formula, case, functional, remark, size of the quadrupole coupling C_Q of ¹⁷O (mean over the 4 sites where it's bonded to 2 In and 1 Ga) [MHz], size of the quadrupole coupling C_Q of ¹⁷O (mean over the 4 sites where it's bonded to 2 In and 2 Zn) [MHz], "size of the quadrupole coupling C_Q of ¹⁷O (mean over the 5 sites where it's bonded to 1 In, 1 Ga and 1 Zn) [MHz]"
low-density amorphous structure of InGaZnO4 at 5.24 grams per cubic centimetre, O atom (of those within 4 Å) whose 1s level changes most at an O vacancy holding one H (charge -1; with two electrons trapped on metals), HSE06 on r2SCAN geometries, such values missed their lab check; a learned potential made the glass; some sites may ionize in a larger cell; some sites include a lasting rearrangement of the glass; most sites are probably less stable than at charge +1, 5.33, 2.62, 5.02